| Compound | System | Functional | Remark | Result |
|---|---|---|---|---|
| amorphous HfO2 with 6.7 OH per nm² | reaction O-H* + BCl3 → O-BCl2* + HCl, 1.19 nm² cell, gas at 10 Pa | transition-state theory on r²SCAN+rVV10 | this method missed its lab check on sticking probabilities; includes a surface proton's move; one patch of a glass that a learned potential made; the products lie above the transition state; the saddle covers only an earlier part of the step; with estimated vibrations | Arrhenius activation energy Ea with the adsorbed state as initial state, T = 250 °C 0.31 eV; log10 of the prefactor of the reaction from the adsorbed state in s⁻¹ at 250 °C 13.2; log10 of the forward rate constant from the adsorbed state (s⁻¹) at 250 °C 10.2 |
| OH-terminated amorphous SiO₂ (4.1 OH nm⁻²) | reaction O-H* + Si2H6 → O-SiH2(SiH3)* + H2, 1.45 nm² slab cell, gas phase at 10 Pa | transition-state theory on HSE06-D3(BJ)//r²SCAN+rVV10 | r2SCAN+rVV10 missed its lab check on sticking probabilities; one patch of a glass that a learned potential made; the slab has a lower form | Arrhenius activation energy Ea with the adsorbed state as initial state, T = 250 °C 1.49 eV; log10 of the forward rate constant from the adsorbed state (s⁻¹) at 250 °C -3.7; log10 of the reverse rate constant in s⁻¹ at 250 °C -10.8; log10 γ (γ = reaction probability per collision) at 250 °C -13.8 |
| OH-terminated amorphous Al₂O₃ (7.2 OH nm⁻²) | reaction [CH3O3S]* + MoO2Cl2 → Cl* + [CH3O3S]MoO2Cl at a full inhibitor layer of methanesulfonic acid (bound by MeSO3H + OH* → CH3SO3* + H2O; 3.6 per nm²), 1.11 nm² slab cell, gas phase at 10 Pa | transition-state theory on ωB97M-V//r²SCAN+rVV10 | not checked against measurements; from a constrained structure, not a true saddle; one patch of a glass that a learned potential made; the slab has a lower form; the true top may be higher; with estimated vibrations | Arrhenius activation energy Ea with the adsorbed state as initial state, T = 400 °C 1.07 eV; log10 of the forward rate constant from the adsorbed state (s⁻¹) at 400 °C 5.2; log10 γ (γ = reaction probability per collision) at 400 °C -6.2 |
| W (110), bare | reaction HfCp(NMe2)3 → C11H22HfN3* + H* (by C-H scission; HfCp(NMe2)3 = (cyclopentadienyl)tris(dimethylamido)hafnium) at a full inhibitor layer of 1-hexyne (bound by BuCCH → C6H9* + ½ H2; 5.4 per nm²), 1.48 nm² slab cell, gas phase at 10 Pa | transition-state theory on optB88-vdW//r²SCAN+rVV10 | not checked against measurements; from a constrained structure, not a true saddle; with estimated vibrations | Arrhenius activation energy Ea with the adsorbed state as initial state, T = 250 °C 5.29 eV; log10 of the forward rate constant from the adsorbed state (s⁻¹) at 250 °C -42.8; log10 γ (γ = reaction probability per collision) at 250 °C -54.9 |
| pristine (100) surface of TiN | reaction Ru(EtCp)2 → C14H17Ru* + H* (by C-H scission, on the surface's metal atoms; Ru(EtCp)2 = bis(ethylcyclopentadienyl)ruthenium) at a full inhibitor layer of butanethiol (bound by BuSH → C4H9S* + ½ H2; 5.6 per nm²), less one molecule per cell,, 1.78 nm² slab cell, gas phase at 10 Pa | transition-state theory on rev-vdW-DF2//r²SCAN+rVV10 | not checked against measurements; from a constrained structure, not a true saddle; the inhibitors move aside, over an unknown barrier; the reference layer relaxed to a lower form; with estimated vibrations | Arrhenius activation energy Ea with the adsorbed state as initial state, T = 250 °C 2.91 eV; log10 of the forward rate constant from the adsorbed state (s⁻¹) at 250 °C -14.6; log10 γ (γ = reaction probability per collision) at 250 °C -28.5 |
| Ru (0001), bare | reaction Ru(chd)(CO)3 → Ru(chd)(CO)3* (between the inhibitors; Ru(chd)(CO)3 = tricarbonyl(1,3-cyclohexadiene)ruthenium) at a full inhibitor layer of 3-hexyne (bound by hexyne → C6H9* + ½ H2; 3.2 per nm²), less one molecule per cell,, 1.57 nm² slab cell, gas phase at 10 Pa | transition-state theory on rev-vdW-DF2//r²SCAN+rVV10 | not checked against measurements; from a constrained structure, not a true saddle; the inhibitors move aside, over an unknown barrier; the top may be a constrained point on the way into the layer; with estimated vibrations | Arrhenius activation energy Ea with the adsorbed state as initial state, T = 250 °C 0.63 eV; log10 of the forward rate constant from the adsorbed state (s⁻¹) at 250 °C 4.6; log10 γ (γ = reaction probability per collision) at 250 °C -9.8 |
| amorphous Si₃N₄, surface groups: 4.3 NH₂/nm² + 4.3 NH/nm² | reaction [C2H4S2]H* + HfCl4 → [C2H4S2]HfCl3* + HCl at a full inhibitor layer of 1,2-ethanedithiol (bound by ethanedithiol + NH2* → C2H5S2* + NH3; 3.4 per nm²), 1.16 nm² slab cell, gas phase at 10 Pa | transition-state theory on rev-vdW-DF2//r²SCAN+rVV10 | not checked against measurements; its edge-sharing tetrahedra may be unusually reactive; one patch of a glass that a learned potential made; the reference layer relaxed to a lower form; the slab has a lower form; with estimated vibrations | Arrhenius activation energy Ea with the adsorbed state as initial state, T = 250 °C 1.04 eV; log10 of the forward rate constant from the adsorbed state (s⁻¹) at 250 °C 3.1; log10 of the reverse rate constant in s⁻¹ at 250 °C 12.2; log10 γ (γ = reaction probability per collision) at 250 °C -4.7 |
| Cu (111), bare | reaction RuCp2 → C10H9Ru* + H* (by C-H scission; RuCp2 = bis(cyclopentadienyl)ruthenium) at a full inhibitor layer of ethanol (bound by EtOH → C2H5O* + ½ H2; 4.7 per nm²), less one molecule per cell,, 1.48 nm² slab cell, gas phase at 10 Pa | transition-state theory on optB88-vdW//r²SCAN+rVV10 | not checked against measurements; an unconfirmed saddle; the inhibitors move aside, over an unknown barrier; with estimated vibrations | Arrhenius activation energy Ea with the adsorbed state as initial state, T = 250 °C 1.73 eV; log10 of the forward rate constant from the adsorbed state (s⁻¹) at 250 °C -3.9; log10 of the reverse rate constant in s⁻¹ at 250 °C 3.6; log10 γ (γ = reaction probability per collision) at 250 °C -14.0 |